the RPA on a reaction (on r2SCAN's orbitals, with some energies from r2SCAN) gives TaNb$_2$Au intermetallic in Cmmm, No. 65 (reaction: uptake_O2) (remark: from its rivals) an energy given off on taking up O2 by the RPA of 8.45 eV per molecule.